{"compound": "Li3Zn", "space_group": "I4/mmm", "method": "rSCAN", "density of states within about 0.2 eV of the Fermi level [states/eV per atom]": 0.364, "mean Fermi velocity [10⁵ m/s]": 8.823}
{"compound": "KLaHf2Se6", "space_group": "P4/mmm", "method": "revPBE", "lowest optical phonon at the zone centre (negative if imaginary) [cm⁻¹]": -80.76}
{"compound": "BaCuSF", "space_group": "P4/nmm", "method": "DFT-PBEsol", "remark": "doubtful", "hole mass (harmonic mean over directions) [m_e]": 0.876}
{"compound": "ordered Mg0.5Zn0.5O", "space_group": "P4/mmm", "system": "(100)-plane biaxial strain: -2.25%", "method": "DFT (LDA)", "volume [Å³ per atom]": 8.9}
{"compound": "GeTa4C4Sn", "space_group": "P3m1", "method": "DFT-r2SCAN", "formation energy [eV per atom]": 0.08}
{"compound": "SnPb3SSe2Te", "space_group": "Fmm2", "method": "mBJ", "remark": "doubtful: so small a gap may close between the k-points", "theoretical band gap [eV]": 0.07}
{"compound": "MoRh", "space_group": "R-3m", "method": "DFT-PBEsol", "density of states within about 0.2 eV of the Fermi level [states/eV per atom]": 0.892}
{"compound": "Ge6Si5C", "space_group": "P3m1", "method": "DFT-PBEsol", "volume [Å³ per atom]": 19.8}